Simulation summary

- rhombohedral RbCeS2 [R-3m]: B1WC largest spin moment on one atom 0.981 μB